DFT results

Task: estimate the r2SCAN result for Sr$_{6}$Zn$_{2}$In in Immm, No. 71.
Answer: formation energy per atom -0.22 eV/atom

Q: What does r2SCAN give for VNiRh$_{6}$ in I4/mmm, No. 139?
A: The number of 3d electrons per vanadium atom in filled states is 3.8, the occupied V 3d band center relative to the Fermi level is -2.58 eV, the number of 3d electrons per nickel atom in filled states is 8.7, the occupied Ni 3d band center relative to the Fermi level is -2.13 eV, the number of 4d electrons per rhodium atom in filled states is 8.2 and the occupied Rh 4d band center relative to the Fermi level is -3.13 eV.